Calculated properties

Formula; Space group; System; Functional; Result
PbCo2F6; No. 162; neutral Pb antisite on the Co site (Pb_Co), 27-atom supercell; PBEsol+DMFT; "largest paramagnetic-state d-shell local moment at long times 2.922 μ_B; maximum equal-time d-shell moment 2.935 μ_B"
PdAu4Sn; No. 2; -; PET-OMat-S (machine-learned potential); V/N 18.3 Å³ per atom
LaRhPF(100) surface; No. 129; 9.7 Å thick film; r2SCAN meta-GGA; DOS within ~0.2 eV of E_F 0.278 states/eV per atom
GeGa2O4; No. 40; Cd atom occupying a Ga lattice site (Cd_Ga), 1 out of 12; DFT (PBEsol); substitution energy E_sub 2.70 eV